Calculated properties

* Ba2ZrTiN4 [P4mm], +2.4% biaxial strain in the (001) plane: DD-RSH-CAM computed minimum direct band gap 2.362 eV
* AlTe [R3m], at 1.5 GPa: HSE06+D3(BJ) computed minimum direct band gap 2.455 eV
* Ga6NP4As [P3m1]: LC-ωPBE computed minimum direct band gap 4.706 eV
* orthorhombic ZrCaO3 [Pnma]: GW (G0W0@r2SCAN) computed minimum direct band gap 5.867 eV
* CsLiSnBr4Cl2 [C2]: PBEsol computed minimum direct band gap 2.233 eV
* ZnSrC2O6 [R-3], +1.5% (10-10) biaxial strain: BEEF-vdW computed minimum direct band gap 4.487 eV
* Ba2GeO4 [Ama2]: HSE06 computed minimum direct band gap 5.277 eV
* ordered GeSe0.5Te0.5 [R3m], +3% (0001) biaxial strain: TASK computed minimum direct band gap 1.432 eV
* CdBa2B2O6 [C2/m], uniaxially strained by +1% along [010]: HSE06 computed minimum direct band gap 5.067 eV
* Ag2Ga2S3Te [C2], -1.5% biaxial strain in the (001) plane: DD-RSH-CAM computed minimum direct band gap 2.342 eV
* AlBN2 [P-4m2]: WC computed minimum direct band gap 2.984 eV
* CdCs2O2 [I4/mmm]: r2SCAN+rVV10 computed minimum direct band gap 2.090 eV
* Ge2AlTaO6 [R-3m]: PBEsol computed minimum direct band gap 2.233 eV
* Sr3Mg3As4P2 [P-62m]: HISS (remark: doubtful) computed minimum direct band gap 0.932 eV
* Li2Sn2BrCl5 [P1]: HSE06 computed minimum direct band gap 4.570 eV
* GaBr2I [P6_3/mmc], -1% (11-20) biaxial strain: HISS computed minimum direct band gap 2.369 eV
* AlGaBP3 [P3m1], +1.5% biaxial strain parallel to (0001), zero out-of-plane strain: LDA computed minimum direct band gap 0.982 eV
* BiLaNa2TeS3 [Pm]: GW (G0W0@r2SCAN) computed minimum direct band gap 2.953 eV
* Ag2Cs3Cl2Br3 [I4/mmm], uniaxially strained by -2% along [110]: DD-r2SCANH+SOC computed minimum direct band gap 5.635 eV
* wurtzite InSb [P63mc]: HSE06 computed minimum direct band gap 0.334 eV; vs experimental value: InSb (sphalerite, F-43m): band gap 0.17 eV (300 K, direct)
* V2SrO6 [C2/m]: HSE06 computed minimum direct band gap 4.497 eV
* Mg2Zn3SeTe4 [R3m]: HSE06 computed minimum direct band gap 2.211 eV
* Hf2TeSe4S2 [C2]: HSE06 computed minimum direct band gap 2.300 eV, harmonic average of the effective mass of holes over crystal directions 0.483 m0
* ordered KCl0.5Br0.5 [P4/mmm]: HSE06 computed minimum direct band gap 5.873 eV
* AlPGeS [P3m1]: r2SCAN+rVV10 computed minimum direct band gap 2.126 eV
* ZnSiN2 [R3m]: DSH computed minimum direct band gap 2.277 eV
* Cd2MgS2Se [I-4m2], +2.4% biaxial strain parallel to (001), zero out-of-plane strain: r2SCAN0 computed minimum direct band gap 3.211 eV
* NbSc2LiO6 [R3], +1.5% (0001) biaxial strain: LDA computed minimum direct band gap 3.722 eV
* RbK2LaBr6 [R3]: MS0 computed minimum direct band gap 4.753 eV
* CsRbSr2P2 [P4mm], on the lattice of CsRbSr2As2: r2SCAN computed minimum direct band gap 1.474 eV
* GaSeH [P1]: evGW0@r2SCAN computed minimum direct band gap 3.119 eV
* Al5C3N [P6_3mc], +1.5% (10-10) biaxial strain: HSE06 computed minimum direct band gap 2.448 eV